First-principles data

- SiTi in Pnma, Y_Ti defect, Δμi ≤ 0 and vacancy E_f ≥ 0 as the only bounds on the rich limits, no limits from other compounds: PBEsol on r2SCAN geometries (remark: not checked against measurements) Y impurity formation energy in the Ti-rich limit, referenced to bulk Y 1.11 eV, Y impurity formation energy in the Si-rich limit, referenced to bulk Y -0.60 eV
- an extra Nb atom in amorphous Ni60Nb40, relaxed from the largest voids, mean over sites: r2SCAN (remark: not checked against measurements; a learned potential made the glass) incorporation energy with respect to bulk Nb 0.69 eV, dissolution energy at the saddle point of the lowest-barrier hop, relative to bulk Nb 2.12 eV
- MoN in Pnma, V_Mo–Cl complex, Cl at Mo vacancy, 5 Mo and 6 N neighbours, host N displaced off lattice sites, vacancy formation included, Cl from HCl releasing H2, elemental Mo reference: r2SCAN (remark: not checked against measurements; the defect's cell may have distorted, which slightly raises its energy) dissolution energy neglecting zero-point vibrations 5.59 eV, zero-point-corrected energy of solution ΔE_sol 5.60 eV
- HfN in Fm-3m, Cd_Hf defect: optB86b-vdW on r2SCAN geometries (remark: not checked against measurements) Cd impurity formation energy, referenced to bulk Cd and bulk Hf 4.60 eV
- NTa2 in P-31m, Pt_Ta defect: PBEsol on r2SCAN geometries (remark: not checked against measurements) Pt impurity formation energy, referenced to bulk Pt and bulk Ta 2.54 eV
- MoP in P-6m2, O_i defect, most favorable position, O surrounded by 3 Mo and 6 P atoms, supplied by H2O decomposition with H2 evolution: PBEsol on rescaled r2SCAN geometries (remark: not checked against measurements) dissolution energy neglecting zero-point vibrations 2.95 eV, ZPE-corrected solution energy (ZPE from r2SCAN) 2.74 eV
- Al3Nb in I4/mmm, Hf_Nb defect: optB86b-vdW on r2SCAN geometries (remark: not checked against measurements) Hf impurity formation energy, referenced to bulk Hf and bulk Nb 0.27 eV
- MoSi2 in I4/mmm, Mn_Mo defect, Δμi ≤ 0 and vacancy E_f ≥ 0 as the only bounds on the rich limits, no limits from other compounds: r2SCAN (remark: not checked against measurements; may not be converged with the cell's size) Mn impurity formation energy in the Mo-rich limit, referenced to bulk Mn 1.33 eV, Mn impurity formation energy in the Si-rich limit, referenced to bulk Mn -0.08 eV
- Al3Ti in I4/mmm, K_Al defect, most stable of the symmetry-inequivalent sites, chemical-potential limits from the pure elements or the onset of spontaneous vacancies, other compounds neglected: PBEsol on r2SCAN geometries (remark: not checked against measurements) K impurity formation energy in the Ti-rich limit, referenced to bulk K 4.12 eV, K impurity formation energy in the Al-rich limit, referenced to bulk K 4.66 eV
- RuSi in Pm-3m, La_Si defect: PBEsol on r2SCAN geometries (remark: not checked against measurements) La impurity formation energy, referenced to bulk La and bulk Si 3.21 eV
- Si2Zr in Cmcm, Cr_Zr defect, Δμi ≤ 0 and vacancy E_f ≥ 0 as the only bounds on the rich limits, no limits from other compounds: RPBE on r2SCAN geometries (remark: not checked against measurements; may not be converged with the cell's size) Cr impurity formation energy in the Zr-rich limit, referenced to bulk Cr 2.51 eV, Cr impurity formation energy in the Si-rich limit, referenced to bulk Cr 0.85 eV
- Ni3Si in Pm-3m, Au_Ni defect, Δμi ≤ 0 and vacancy E_f ≥ 0 as the only bounds on the rich limits, no limits from other compounds: RPBE on r2SCAN geometries (remark: not checked against measurements) Au impurity formation energy in the Ni-rich limit, referenced to bulk Au 1.33 eV, Au impurity formation energy in the Si-rich limit, referenced to bulk Au 0.76 eV